Computed values

reaction Ti(CH3)2Cp2* + H* → Ti(CH3)2(Cp)* + CpH* on Si/Ti-terminated Ti5Si3(0001)
functional: harmonic transition-state theory on RPBE//rev-vdW-DF2
remark: the program warned about an electronic state; a much lower path may exist; only an estimate, as no saddle converged
log10 of the forward reaction rate per site in s⁻¹ at unit coverages and 200 °C: -11.4
log10 of the forward reaction rate per site in s⁻¹ at unit coverages and 300 °C: -7.2
log10 of the forward reaction rate per site in s⁻¹ at unit coverages and 400 °C: -4.2
300 °C reverse rate constant per site at unit coverages, log10(k/s⁻¹): -8.0

uncovered (0001) surface of the hexagonal phase of La2O3, ordered monolayer of the thiol C12H26S (R-SH → RS* + H*, R = dodecyl, H* on a surface anion), packing density 4.99 molecules/nm², 2 per supercell
functional: r2SCAN+rVV10 on rev-vdW-DF2 geometries
remark: not checked against measurements; includes a rearrangement of the surface
reaction energy per molecule relative to the uncoated surface and gas-phase molecules (negative = favorable): -1.87 eV

Ag diffusion along the coincidence interface of Cu(111) with bcc Ta(110), 14:10 interface supercell, azimuthal rotation 10.2°, misfit strain of 3.1% and -2.7% taken up by Ta
functional: PBEsol
remark: the same calculation in r2SCAN missed its lab check; an idealized interface
energy of the segregated solute minus that at its most stable site in bulk Cu: -0.17 eV

hcp-Ru STGB (10-12)[1-210] with V solute, Ru substitutional site, 1.3 Å off the boundary plane, 1 solute/0.69 nm²
functional: r2SCAN
remark: this method missed its lab check
solute binding energy relative to a substitutional site in bulk Ru, negative if bound: -0.19 eV

intermediate in the aqueous oxidation of the Si-Si bond of SiH3-SiH3 (a cluster model of silicon) by H2O2, 6 further explicit waters, etchant at 1 mol/L, multistep oxidation; at this point: adduct
functional: ωB97M-V/SMD//B3LYP-D4
Si-Si WBO (bond to leaving group): 0.95
IAO atomic charge at the Si centre: 0.50 e
intrinsic atomic orbital (IAO) charge of the departing silicon: 0.33 e
Wiberg bond order of the new Si–O bond: 0.28

hydroxylated monoclinic ZrO2(-111) surface (4.5 bridging OH/nm²), surface O atom (bonded to H and Zr, and to C of the adsorbate; donating an H bond to O; 0.5 Å above the adsorbate-free surface's top heavy atom) beside intact adsorbed acetone, adsorbate coverage of 0.75 per nm²
functional: PBEsol ΔSCF on r2SCAN+rVV10 geometries
remark: its lab check passed, but had no case like this; a bond of the surface opens
O 1s core ionization energy (relative to the vacuum level of the surface with no adsorbate, calibrated using one experimental peak): 537.18 eV
XPS chemical shift of O 1s from the substrate component: 2.35 eV

hydroxylated monoclinic HfO2(-111), with 2.3 terminal OH and 2.3 bridging OH per nm², band of the bend of OH bonded to Hf (one mode per cell) at the reacting site before the step O-H* + SiCl4 → O-SiCl3* + HCl, 1.3 nm² cell
functional: PBEsol
remark: such values missed their lab check in r2SCAN+rVV10
harmonic wavenumber: 689 cm-1

Si dangling bond (backed by two O and one Si) with added Cl near the interface of SiO2 on Si(111), z = 1.4 Å into amorphous SiO2, with z = 0 at interface 1
functional: HSE06
remark: one site in one model; shallow levels aren't counted; a lower structure may be missing
stable charge q for E_V ≤ E_F ≤ E_C of Si: 0.00 e

bare GaAs(110), N atom (bonded to 2 C and Ti, and to Ga of the surface; one of 2 alike) of intact adsorbed Ti(NMe2)4, coverage 0.74 per nm²
functional: r2SCAN+rVV10
N–C bond length: 1.47 Å
N–Ti bond length: 2.14 Å
bond length between adsorbate N and surface Ga: 2.08 Å
z − z(top heavy atom of the adsorbate-free surface): 1.7 Å

reaction Ti(CH3)2(NH3)Cp2* → Ti(CH3)2Cp2* + NH3* on N/Ti-terminated TiN(100)
functional: RPBE//rev-vdW-DF2
remark: this method puts whole depositions too far uphill
ΔE_r (each adsorbed species calculated separately): -0.98 eV

SiH3Cl adsorbed on Si-terminated TaSi2(10-12) precovered with 9.2 Cl per nm², 1.53 nm² of surface per periodic cell
functional: rev-vdW-DF2
remark: this method missed its lab check on clean surfaces; the surface itself rearranges; the layer rearranges into a lower form than its reference; may include a further rebuilding of the surface; the layer is metastable
adsorption energy ΔE_ads (exothermic negative): -0.26 eV

pristine Cu(100), Cl atom (bonded to Zr, and to Cu of the surface; one of 4 alike) of intact adsorbed ZrCl4, adsorbate coverage of 0.99 per nm²
functional: RPBE ΔSCF on r2SCAN+rVV10 geometries
remark: its lab check passed, but had no case like this
binding energy of the Cl 2p3/2 photoemission line (zero at the Fermi level, calibrated using one measured line): 198.64 eV

Ni in Fm-3m, free-standing 0.46 nm diameter [110] nanowire, 4 atoms per repeat
functional: RPBE on rescaled PBEsol geometries
remark: this method missed its lab check on elements' work functions
workfunction ϕ: 4.32 eV

amorphous Ga-Zn oxide (Ga:Zn = 2:1), Zn atom (bonded to 4 O at 1.86 to 2.17 Å), defect-free, quenched sample 5
functional: HSE06 on r2SCAN geometries
remark: such values missed their lab check; a learned potential made the glass
C_Q (e²qQ/h) of ⁶⁷Zn: 36.0 MHz

pristine Ta(110), ordered monolayer of the thiol C6HF5S (R-SH → RS* + ½ H2, R = pentafluorophenyl), packing density 4.35 molecules/nm², 2 per supercell
functional: BEEF-vdW on rev-vdW-DF2 geometries
remark: not checked against measurements
reaction energy per molecule relative to the uncoated surface and gas-phase molecules (negative = favorable): -2.62 eV
WF of the uncoated surface: 5.01 eV

amorphous Ga2O3, O atom (bonded to 3 Ga; 2.73 Å from the defect) at interstitial H (charge -1; as a hydroxyl; nearest metals Ga at 2.5 Å, Ga at 2.6 Å, Ga at 3.1 Å, Ga at 3.1 Å and Ga at 3.2 Å)
functional: LAK on r2SCAN geometries
remark: such values missed their lab check; a learned potential made the glass; metals trap two of the electrons; includes a lasting rearrangement of the glass; the sign means little, as η is near 1
¹⁷O C_Q: 4.51 MHz

ordered Hf0.5Zr0.5O2 in Pc, substitutional C on the O site neighboring substitutional La on the Zr site, ordered alloy, lowest-energy configuration for each charge state
functional: DD-r2SCAN
remark: not checked against measurements
trace of the relaxation volume tensor for q = +1, E_F at the VBM: 15.9 Å^3
V_rel (q = +1, E_F = CBM): 18.1 Å^3
change in formation energy per unit tensile biaxial strain in the (001) plane for charge state +1 with the Fermi level at the valence band maximum: -413 meV/%
first derivative of the defect formation energy with respect to tensile strain, [100] uniaxial stress, q = +1, Fermi level pinned at the top of the valence band: -258 meV/%

combined attack of HF and H3O⁺ on a GaCl2(H2O)-NHGa(OH)2(H2O) cluster representing GaN with Ga–N bond rupture in aqueous medium, with 3 extra waters treated explicitly, 1 mol L⁻¹ preassembled etchant, metal first coordinates the incoming group
functional: ωB97M-V/SMD//B3LYP-D4
remark: this method missed its lab check; includes the metal's uptake of water; the metal may hold too few waters; forms with a further bridge, which can be much lower, were left out
electronic energy change on forming the reactant complex from the isolated reactants: -132.8 kJ mol⁻¹
relative electronic energy of TS1 (Ga–F bond forming, separated reactants = 0): -112.8 kJ mol⁻¹
electronic energy of the intermediate (bond intact, new non-water ligand on the metal) relative to separated reactants: -127.8 kJ mol⁻¹
electronic energy ΔE of the second TS (rupture of the Ga–N bond) measured from the separated reactants: -64.4 kJ mol⁻¹
ΔE_el(separated reactants → product complex): -158.4 kJ mol⁻¹

unfunctionalized RuAl(110), ordered monolayer of the amine C12H27N (R-NH2 → RNH2*, R = dodecyl), packing density 3.19 molecules/nm², 2 per supercell
functional: rev-vdW-DF2
remark: this kind of calculation missed its lab check; r2SCAN+rVV10's magnetism here may be an artefact; such changes were mostly too negative
ΔΦ: -2.32 eV

gas-phase insertion Ti(N(CH3)2)2Cl2 + SiCl2 → Ti(N(CH3)2)2(SiCl3)Cl
functional: transition-state theory with Eckart tunneling on PBE0-D3(BJ)//ωB97X-D3(BJ)
remark: the same calculation in ωB97M-V missed its lab check on rates; overstated, as the saddle lies below the reactants; may be far slower at low pressure
log₁₀[k_∞(100 °C)/(cm³ molec⁻¹ s⁻¹)]: -9.8
log₁₀[k_∞(200 °C)/(cm³ molec⁻¹ s⁻¹)]: -10.7
log₁₀[k_∞(300 °C)/(cm³ molec⁻¹ s⁻¹)]: -11.6
log₁₀[k_∞(400 °C)/(cm³ molec⁻¹ s⁻¹)]: -12.2

TS geometry for migration of atomic nitrogen into Mo(100), 5.0×10¹⁴ N atoms/cm² adlayer (4 per cell), weakest-bound atom, others on the surface, between most stable sites at ≤ 2.15 Å and 2.15–4.3 Å depth
functional: rev-vdW-DF2
height of N relative to the top atomic plane of the clean surface: -2.27 Å
shortest d(N–Mo): 1.93 Å
distance between N and its nearest N neighbour in the adsorbed layer: 4.56 Å
N Bader charge: -1.32 e

N_O + H near the interface of amorphous Al2O3 on amorphous InGaZnO4, z = 2.5 Å into amorphous InGaZnO4, with z = 0 at interface 1
functional: HSE06
remark: one site in one model; one charge is only metastable; the glass itself may hold the carrier; the passivant doesn't stay bonded at the defect; includes a wider rearrangement of the stack; an unsure charge correction; this method missed its lab check
+5/+4 trap level above the valence band edge of amorphous InGaZnO4: 2.84 eV

unsaturated bond on a Ga atom bonded to three N atoms, close to the interface of Al2O3 on Al0.25Ga0.75N(0001), 0.9 Å into the Al0.25Ga0.75N from interface 1, the Ga face, (0001), of Al0.25Ga0.75N against Al2O3, total charge 0, reaction: among the atoms of Ga-F + H2O, a step that breaks Ga-F, O-Al, Al-F and O-H and forms O-H, Al-O and Al-F
functional: r2SCAN
remark: one path at one site in one model; not checked against measurements
final-state energy E_FS measured from the neutral passivated site and gas-phase H2O at infinite separation: 0.23 eV

gas-phase dissociative ionization of WF6(thf) forming atomic F⁺ and the neutral THF adduct WF5(thf) plus 2 e⁻, thf: tetrahydrofuran
functional: PBE0-D3(BJ)//ωB97X-D3(BJ)
remark: not checked against measurements
thermochemical onset at 0 K: 21.13 eV

Si in P63/mmc, (10-10) facet, hexagonal-diamond structure, 19.9 Å slab, relaxed in the 1×1 cell, cut between atomic planes 2.21 Å apart, for the outermost Si atom
functional: r2SCAN
outward displacement from the ideal bulk position: 0.07 Å
in-plane shift Δr_∥ from the bulk lattice site: 0.05 Å
QTAIM atomic charge: 0.26 e
nearest-neighbor Si-Si distance: 2.222 Å

post-reaction complex of the ligand exchange NbH2F3 + AlH3 → NbH3F2 + AlH2F in the gas phase, singlet state
functional: PBE0-D3(BJ)//ωB97X-D3(BJ)
remark: not checked against measurements
ΔH_298 with respect to the isolated reactants: -168.9 kJ mol⁻¹

alpha-As2Te3 in C2/m, substitutional Co on the As site, 4i Wyckoff site, 6 Te neighbours, mean distance 2.88 Å, chemical potentials set to the elemental phases
functional: r2SCAN+rVV10 with HSE06 band edges
remark: not checked against measurements
formation energy for E_F in the middle of the band gap: -0.15 eV
stable charge state q at midgap E_F: 0.00 e

amorphous indium zinc oxide with an atomic In:Zn ratio of 1:3, Zn atom (bonded to 4 O; 3.56 Å from the defect) at an O vacancy holding one H (charge +1; as H on metal; the missing O was bonded to 2 In and 2 Zn; nearest metals Zn at 1.9 Å, Zn at 2.2 Å, In at 2.4 Å, In at 2.4 Å and Zn at 3.1 Å)
functional: LAK on r2SCAN geometries
remark: such values missed their lab check; a learned potential made the glass
C_Q (e²qQ/h) of ⁶⁷Zn: -17.8 MHz

gas-phase electron-impact dissociative ionization PCl2(NiPr2) + e⁻ → Cl⁺ + PCl(NiPr2) + 2e⁻
functional: ωB97M-V//ωB97X-D3(BJ)
remark: not checked against measurements
thermochemical onset at 0 K: 16.57 eV

amorphous gallium zinc oxide with an atomic Ga:Zn ratio of 5:1, O atom (bonded to 2 Ga and 1 Zn; 2.74 Å from the defect) at interstitial H (charge +1; as a hydroxyl; nearest metals Ga at 2.4 Å, Ga at 2.4 Å, Ga at 2.4 Å, Ga at 2.5 Å and Ga at 2.9 Å)
functional: r2SCAN
remark: such values missed their lab check; a learned potential made the glass
¹⁷O C_Q: 3.71 MHz
EFG asymmetry parameter η: 0.84

zincblende GaSb in F-43m, Sb on the Ga site, net magnetization 0 μB (q = +2), 1 μB (q = +1)
functional: HSE06
remark: such energies were too low in their lab check
vertical luminescence energy for conduction-band electron capture, initial defect charge +2: 0.31 eV
vertical electron photoionization energy of the defect in charge state +1: 0.49 eV
vertical emission energy for recombination of a valence band hole with the defect in charge state +1: 0.28 eV
vertical optical ionization energy, hole to the valence band, initial charge state +2: 0.45 eV

migration of Fe atoms along the symmetric Σ7 [-111] tilt grain boundary on the (321) plane in fcc Al
functional: PBEsol
remark: the same calculation in r2SCAN missed its lab check; metastable, as the host can rebuild around the defect
vacancy-mediated migration barrier of substitutional Fe on Al sites along [-111], as an Fe–vacancy pair: 1.30 eV
vacancy-mediated migration barrier of substitutional Fe on Al sites along [1-45], as an Fe–vacancy pair: 1.30 eV